Q: What does LAK on r2SCAN geometries give for the O atom (of those within 4 Å) whose 1s level changes most at an O vacancy (charge +2) in amorphous InGaZnO4 of low density (5.53 g/cm³) (remark: such values missed their lab check; a learned potential made the glass; some sites include a lasting rearrangement of the glass)?
A: The ¹⁷O C_Q magnitude (mean of 32 sites) is 3.96 MHz, the minimum magnitude of the ¹⁷O quadrupolar coupling constant C_Q over 32 sites is 1.59 MHz, the largest absolute ¹⁷O quadrupole coupling constant C_Q among 32 sites is 6.59 MHz, the 1σ scatter of absolute ¹⁷O C_Q values over 32 sites is 1.40 MHz, the absolute value of C_Q(¹⁷O), averaged over the 5 sites with 2 In + 1 Ga coordination is 5.25 MHz and the size of the quadrupole coupling C_Q of ¹⁷O (mean over the 3 sites where it's bonded to 2 In, 1 Ga and 1 Zn) is 3.64 MHz.